DFT results

transition state in the aqueous oxidation of the Si-Ge bond of Si(GeH3)(OH)2-GeH3 (a cluster model of SiGe) by H2O2, no further explicit waters, etchant at 1 mol/L, one-step oxidation; at this point: Si-O forms, Ge-O forms, Si-Ge breaks, O-O breaks and H transfer | ωB97M-V/SMD//B3LYP-D4 | Wiberg bond index of the Si–Ge bond to the leaving group: 0.65 | IAO charge on the central Si atom: 1.27 e | IAO atomic charge on the departing Ge atom: 0.19 e | Wiberg bond index (WBI) for the incipient Si–O bond: 0.36
the first transition state in the aqueous oxidation of the Si-Ge bond of SiH(OH)2-GeH3 (a cluster model of SiGe) by H2O2 with HF, 3 further explicit waters, etchant at 1 mol/L, its parts already together, multistep oxidation; at this point: Si-O forms and H transfer | ωB97M-V/SMD//B3LYP-D4 | Wiberg bond index of the Si–Ge bond to the leaving group: 0.91 | IAO charge on the central Si atom: 1.23 e | IAO atomic charge on the departing Ge atom: 0.15 e | Wiberg bond index (WBI) for the incipient Si–O bond: 0.32
second transition state in the aqueous oxidation of the Si-Ge bond of SiH2-Ge on an edge of a ten-atom cage cut from silicon and capped with H, as on a (100) face, with Si elsewhere (a cluster model of SiGe) by HO2⁻, 3 further explicit waters, etchant at 1 mol/L, multistep oxidation; at this point: Ge-O forms, Si-Ge breaks and O-O breaks | ωB97M-V/SMD//B3LYP-D4 | Wiberg bond index of the Si–Ge bond to the leaving group: 0.31 | IAO charge on the central Si atom: 0.75 e | IAO atomic charge on the departing Ge atom: -0.30 e
transition state 2 of the SiF₃-Ge(SiH₃)₃ + OH⁻ reaction in aqueous solution (Si–Ge scission, cluster model of SiGe), 3 further explicit waters, etchant at 1 mol/L, associative path; at this point: Si-Ge breaks | ωB97M-V/SMD//B3LYP-D4 | Wiberg bond index of the Si–Ge bond to the leaving group: 0.18 | IAO charge on the central Si atom: 2.04 e | IAO atomic charge on the departing Ge atom: -0.56 e
TS2 for Si–Ge cleavage in Si(OH)₂F-GeH₃ (SiGe cluster model) by F⁻ in water, 3 further explicit waters, etchant at 1 mol/L, associative path; at this point: Si-Ge breaks | ωB97M-V/SMD//B3LYP-D4 | Wiberg bond index of the Si–Ge bond to the leaving group: 0.25 | IAO charge on the central Si atom: 1.96 e | IAO atomic charge on the departing Ge atom: -0.34 e